Simulation summary

HSE predicts that the (C(Si) + B(Si)) complex in β-Si3N4 (net magnetization 1 μB (q = -2), 0 μB (q = -3)) (remark: the pair isn't bound at some charges; such values missed their lab check) has a reorganization energy in charge state -2, from the optimized geometry of charge state -3 of 2.63 eV and a reorganization energy in charge state -3, from the optimized geometry of charge state -2 of 1.83 eV.

HISS predicts that Si on C's site next to interstitial F in 4H-SiC in P63mc (on the quasi-cubic site of C, net spin 1 μB at charge +2 and 0 μB at charge +1, in a metastable form at charge +2) (remark: one charge is never the lowest (negative U); such values missed their lab check) has a reorganization energy in charge state +2, from the optimized geometry of charge state +1 of 0.51 eV and a reorganization energy in charge state +1, from the optimized geometry of charge state +2 of 0.60 eV.

HSE predicts that the (Ni(i) + Al(Si)) complex in Si (net magnetization 1 μB (q = 0), 0 μB (q = -1)) (remark: such values missed their lab check) has a reorganization energy in charge state 0, from the optimized geometry of charge state -1 of 0.12 eV, a Huang–Rhys factor S for relaxation in charge state 0 from the geometry of charge state -1 of 9.8, a ħΩ (charge 0, 0/-1 configuration coordinate) of 12 meV, a reorganization energy in charge state -1, from the optimized geometry of charge state 0 of 0.11 eV, a Huang–Rhys factor S for relaxation in charge state -1 from the geometry of charge state 0 of 9.5 and a ħΩ (charge -1, 0/-1 configuration coordinate) of 12 meV.

HSE gives the (F(N) + As(N)) complex in GaN (gallium nitride) (net magnetization 1 μB (q = +1), 0 μB (q = 0)) (remark: one charge is never the lowest (negative U); such values missed their lab check) a reorganization energy in charge state +1, from the optimized geometry of charge state 0 of 0.96 eV, a Huang–Rhys factor S for relaxation in charge state +1 from the geometry of charge state 0 of 35, a ħΩ (charge +1, +1/0 configuration coordinate) of 24 meV, a reorganization energy in charge state 0, from the optimized geometry of charge state +1 of 1.04 eV, a Huang–Rhys factor S for relaxation in charge state 0 from the geometry of charge state +1 of 30 and a ħΩ (charge 0, +1/0 configuration coordinate) of 32 meV.

HSE gives Si on C's site next to interstitial H in C in Fd-3m (net spin 1 μB at charge 0 and 0 μB at charge -1, in a metastable form at charge 0) (remark: the pair isn't bound at some charges; such values missed their lab check) a reorganization energy in charge state 0, from the optimized geometry of charge state -1 of 0.39 eV, a Huang–Rhys factor S for relaxation in charge state 0 from the geometry of charge state -1 of 4.9, a ħΩ (charge 0, 0/-1 configuration coordinate) of 79 meV, a reorganization energy in charge state -1, from the optimized geometry of charge state 0 of 0.38 eV, a Huang–Rhys factor S for relaxation in charge state -1 from the geometry of charge state 0 of 4.3 and a ħΩ (charge -1, 0/-1 configuration coordinate) of 86 meV.

DD-r²SCAN gives the (O(i) + H(i)) complex in baddeleyite-type HfO2 (net spin moment: 1 μB for charge +2, 0 μB for charge +1, metastable defect configuration for charge +1) (remark: the pair isn't bound at some charges; one charge is only metastable; such values missed their lab check) a reorganization energy in charge state +1, from the optimized geometry of charge state +2 of 1.73 eV.

HSE predicts that the (H(i) + Al(Si)) complex in low quartz (SiO2) (net magnetization 1 μB (q = -1), 0 μB (q = -2)) (remark: one charge is never the lowest (negative U); the pair isn't bound at some charges; such values missed their lab check) has a reorganization energy in charge state -1, from the optimized geometry of charge state -2 of 2.49 eV and a reorganization energy in charge state -2, from the optimized geometry of charge state -1 of 2.58 eV.

HISS predicts that a vacancy of O next to interstitial H in HfZrO4 in Pc (on the O site with 2 Hf + 2 Zr neighbours at a mean 2.19 Å, net spin 0 μB at charge -1 and 1 μB at charge -2, in a metastable form at charge -2) (remark: from an extrapolated curve; such values missed their lab check) has a reorganization energy in charge state -2, from the optimized geometry of charge state -1 of 0.79 eV and a Huang–Rhys factor S for relaxation in charge state -2 from the geometry of charge state -1 of 20.

HSE gives Mg on Al's site in alpha-Al2O3 in R-3c (net spin 2 μB at charge +1 and 1 μB at charge 0) (remark: from an extrapolated curve; such values missed their lab check) a reorganization energy in charge state +1, from the optimized geometry of charge state 0 of 1.23 eV and a Huang–Rhys factor S for relaxation in charge state +1 from the geometry of charge state 0 of 21.

r²SCAN predicts that Pt(Zr) in monoclinic ZrO2 in P21/c, monoclinic (net magnetization 0 μB (q = 0), 1 μB (q = -1)) (remark: one charge is never the lowest (negative U); such values missed their lab check) has a reorganization energy in charge state 0, from the optimized geometry of charge state -1 of 1.33 eV, a Huang–Rhys factor S for relaxation in charge state 0 from the geometry of charge state -1 of 24, a ħΩ (charge 0, 0/-1 configuration coordinate) of 50 meV, a reorganization energy in charge state -1, from the optimized geometry of charge state 0 of 1.17 eV, a Huang–Rhys factor S for relaxation in charge state -1 from the geometry of charge state 0 of 25 and a ħΩ (charge -1, 0/-1 configuration coordinate) of 41 meV.

r²SCAN predicts that Mg(Ge) in α-quartz GeO2 (net spin moment: 4 μB for charge +2, 3 μB for charge +1, metastable defect configuration for charge +1) (remark: it has rearranged away from the named sites; the same atoms are lower as another defect; the spin is unsure; one charge would lose its carrier to a band; such values missed their lab check) has a reorganization energy in charge state +1, from the optimized geometry of charge state +2 of 1.14 eV.

DD-r²SCAN predicts that Ga on Zn's site next to a vacancy of Zn in wurtzite ZnO in P63mc (net spin 1 μB at charge 0 and 0 μB at charge -1) (remark: such values missed their lab check) has a reorganization energy in charge state 0, from the optimized geometry of charge state -1 of 0.75 eV, a Huang–Rhys factor S for relaxation in charge state 0 from the geometry of charge state -1 of 23, a ħΩ (charge 0, 0/-1 configuration coordinate) of 27 meV, a reorganization energy in charge state -1, from the optimized geometry of charge state 0 of 0.98 eV, a Huang–Rhys factor S for relaxation in charge state -1 from the geometry of charge state 0 of 26 and a ħΩ (charge -1, 0/-1 configuration coordinate) of 33 meV.